Within DFT-PBEsol, a 2D sheet of PbO (lead oxide) (+0.5% biaxial strain in its plane) is found to have an ionization energy of 4.66 eV.
Within PW91, a 2D sheet of GeSSe (remark: doubtful) is found to have an ionization energy of 6.00 eV.
A 2D sheet of InSbS3 (on the lattice of InSbSe3) was studied in DFT-PBE (remark: doubtful), where its ionization energy equals 5.97 eV.
A 2D sheet of CdPSe3 (+2% biaxial strain in its plane) was studied in DFT-PBEsol, where its ionization energy equals 5.67 eV.
Within DFT-PBEsol, a 2D sheet of WMoS3Se (+1.6% uniaxial strain in its plane, at right angles to a shortest lattice vector, other dimensions held) (remark: doubtful) is found to have an ionization energy of 5.89 eV.
A sheet of V2S3Se was studied in HSEsol (remark: doubtful: this k-mesh is coarse for a metal), where its ionization energy equals 6.52 eV.
A 2D sheet of SnCdSSe was studied in DFT-HSE06 (remark: doubtful), where its ionization energy equals 4.41 eV.
A 2D sheet of PtTe2 (platinum telluride) was studied in DFT-PBE, where its ionization energy equals 4.78 eV.
A sheet of GeSb2STe3 was studied in DFT-r2SCAN (remark: doubtful), where its ionization energy equals 4.50 eV.
A 2D sheet of Hf2TiSnS8 (hafnium titanium tin sulfide) was studied in DFT-HSE06, where its ionization energy equals 6.85 eV.
A 2D sheet of Al5InTe3Se3 (+2% biaxial strain in its plane) was studied in DFT (LDA) (remark: doubtful), where its ionization energy equals 5.48 eV.
Within DFT-PBE, a 2D sheet of GeSe (+1.6% uniaxial strain in its plane, at right angles to a shortest lattice vector) (remark: doubtful) is found to have an ionization energy of 6.04 eV.
Within DFT-PBE, a 2D sheet of CaSnO2 (calcium tin oxide) (-0.8% biaxial strain in its plane) is found to have an ionization energy of 3.81 eV.
Within DFT-PBE, a 2D sheet of Hf3TiSSe7 (+2% biaxial strain in its plane) is found to have an ionization energy of 5.77 eV.
Within DFT-PBE, a 2D sheet of GeP is found to have an ionization energy of 5.60 eV.
A 2D sheet of ZrSnS2Se2 (+1.5% biaxial strain in its plane) was studied in DFT-HSE06 (remark: doubtful), where its ionization energy equals 6.55 eV.